Simulation summary

crystalline AgNi electrode on a-HfO2, with 4.5 interfacial O atoms per nm² / DFT-r2SCAN (remark: a learned potential made the glass) / electrode work function (WF) after interface cleavage: 5.555 eV / work of adhesion Wad for rigid separation: 2.484 J/m²
largely disordered YZr electrode on a-Al2O3, with 2 interfacial O atoms per nm² / DFT-r2SCAN (remark: a learned potential made the glass) / electrode work function (WF) after interface cleavage: 3.003 eV / work of adhesion Wad for rigid separation: 4.282 J/m²